DFT results

Compound & Space group & Case & Theory & Remark & Result \\
\hline
tungsten (W) & #229 & [-111] step on the (211) surface, no reconstruction, monolayer-high, from the (734) vicinal surface with 15.6 Å wide terraces & RPBE on rescaled PBEsol geometries & rough, as it depends on the slab's thickness; such dipoles came out smaller than the few measured ones & step dipole per period along the edge (positive values lower the work function) -0.030 D \\
bare TiN(100) & - & C atom (in C4H12NSi; bonded to 3 H and C; one of 2 alike) of the adsorbed product of the step SiH2(NEt2)2 → SiH2(NEt2)* + NEt2*, coverage 0.86 per nm² & r2SCAN+rVV10 & the program warned about the relaxation's electronic state; the product may have lower forms & minimum bond distance r$_{min}$(C–H) 1.09 Å; distance from C to its farthest bonded H neighbor 1.10 Å; length of the C–C bond 1.52 Å; perpendicular height above the outermost heavy atom of the adsorbate-free substrate 3.2 Å \\